Computed values

Task: estimate the r2SCAN+U shifted to the HSE06 gap result for trigonal Co2CuLa3O9 (P-3c1, No. 165).
Answer: refractive index at long wavelengths 3.43, electronic permittivity 11.7, refractive index at 589 nm 2.72, birefringence at long wavelengths 0.202, birefringence at 589 nm 1.216 and onset of direct absorption at 1 per μm 1.41 eV

Task: estimate the DFT-r2SCAN result for Ca2Sc2Pb2O (I4/mmm).
Answer: states at Fermi level with spin-orbit coupling 0.11 per eV per atom

Q: What does DFT-r2SCAN give for Gd2Ir3Ge5 (Ibam)?
A: The field gradient Vzz (Gd) is -5.03 ×10²¹ V/m², the field gradient's asymmetry (Gd) is 0.99, the quadrupole coupling size (Gd) is 154 MHz and the highest NQR line (Gd) is 89.0 MHz.

Task: estimate the DFT-r2SCAN result for trigonal Hf2ScSr3O9 (P-3m1, No. 164).
Answer: mean Bader charge (Sr) 1.65 e, mean Bader charge (Sc) 2.10 e, mean Bader charge (Hf) 2.67 e and mean Bader charge (O) -1.38 e